compound	space group	system	theory	remark	result
thallium(III) selenide	C2/c, #15	(010) facet, 9.4 Å thick film	DFT-PBEsol	-	computed band gap 0.6 eV
Cu7Al6	R-3m, #166	(10-11) facet, 8.3 Å thick film	hybrid DFT (HSE06)	-	computed band gap 0.0 eV
MoCuAl4	P4/mmm, #123	(101) facet, 16.9 Å thick film	HISS	-	computed band gap 0.0 eV
Li4MgZnCd2As4	I-42m, #121	-	rVV10	doubtful: it includes the strain energy of another functional's geometry	mixing energy relative to Li2MgCdAs2 and Li2ZnCdAs2 in the P-4m2 structure 1.485 meV atom⁻¹